Calculated properties

- monoclinic HfO2, interstitial Au (Au_i), net magnetization 1 μB (q = +2), 0 μB (q = +1): DD-r2SCAN + one-dimensional multiphonon theory with HSE06 coupling (remark: one charge is never the lowest (negative U); one vibration describes it poorly; the host also self-traps holes; such values missed their lab check badly, and real capture can be far faster) direct multiphonon-emission cross section for valence-band hole capture at room temperature, q = +1 2.4e-20 cm²